monoclinic BiS6Sc3 (P21/m, No. 11) / the study of doping limits (r2SCAN, against HSE06's band edges) / n-type doping limit below the conduction-band bottom 0.85 eV / p-type doping limit above the valence-band top 0.40 eV / higher doping limit 0.85 eV
monoclinic BiCe8O24Th3 (P2/m, No. 10) / DFT-r2SCAN / bulk modulus 187 GPa
trigonal S11Sb2Ti4 (P3, No. 143) / r2SCAN+rVV10 / volume 24 Å³/atom
monoclinic Ba2O8Si3 (P21/c, No. 14) / DFT-r2SCAN / density 3.93 g/cm³ / energy above competing phases 12 meV/atom / cohesive energy 6.33 eV/atom; vs measured: density 3.93 g/cm³
triclinic K2S3Sn (P-1, No. 2) / DFT-PBEsol / calculated least direct gap 2.22 eV
tetragonal Ag2MgNd2 (P4/mbm, No. 127) / DFT-r2SCAN / bulk modulus 58 GPa
tetragonal Bi2Cu4Ni12PbZn6 (P4/mmm, No. 123) / DFT-r2SCAN / formation energy -0.1 eV/atom
rhombohedral GaMgPSe (R3m, No. 160) / DFT-HSE06 / calculated band gap 2.3 eV
tetragonal Ba3F2O5Sc2 (I4/mmm, No. 139) / DFT-r2SCAN / mean surface energy of the equilibrium shape 0.57 J/m² / share of the equilibrium shape on its main form of face 58 % / flatness of the equilibrium shape 2.8 / elongation of the equilibrium shape 1 / sphericity of the equilibrium shape 0.75 / formation energy of a 5 nm particle -3.567 eV per atom
orthorhombic Ga2Se4Si (I222, No. 23) / DFT-HSE06 / calculated band gap 2.6 eV
monoclinic ordered Ga0.5Al1.5O3 (P21/m, No. 11) / DFT-r2SCAN / density 4.23 g/cm³ / energy above competing phases 26 meV/atom / cohesive energy 6.04 eV/atom
CuV2O6 (P-1) / DFT-r2SCAN / formation energy -2.1 eV/atom
orthorhombic CrFe2O4 (Imma, No. 74) / r2SCAN+U / density 5.02 g/cm³
rhombohedral CuS3ScZn (R3m, No. 160) / DFT-r2SCAN / binding energy of a hydrogen-like donor 160.7 meV / orbital radius of a hydrogen-like donor 3.1 Å / static permittivity that screens a point charge 14.2
monoclinic AgAuSe (P21/m, No. 11), (101) face / DFT-r2SCAN / surface energy 0.3 J/m2
trigonal IMgPSr (P3m1, No. 156) / DFT-HSE06 / calculated band gap 2.8 eV